Calculated properties

Within r2SCAN with spin–orbit coupling, FeCo₂Ge₂ (Pmma, no. 51) is found to have a MAE density of 0.40 MJ/m³, a magneto-crystalline anisotropy energy E_MCA of 0.078 meV per magnetic atom, a μ₀H_a of 1.5 T, a dimensionless magnetic hardness (κ) of 1.04 and an upper limit of the energy product of 92 kJ/m³.